We ran r²SCANh on V2O5 (vanadium oxide) (Pnma) (element: Li) and found that its average binding energy of interstitial Li is 3.66 eV, its average lithium insertion voltage is 3.66 V, its relative volume change on filling with lithium is 2.2 %, its number of Li atoms inserted per formula unit is 1 and its theoretical band gap after filling with lithium is 1.75 eV.
We ran r²SCAN on alpha-NbO2 (element: Li) and found that its average binding energy of interstitial Li is 0.83 eV, its average lithium insertion voltage is 0.83 V, its relative volume change on filling with lithium is 2.7 %, its number of Li atoms inserted per formula unit is 0.25 and its decomposition energy after filling with lithium (negative if stable) is 97 meV per atom.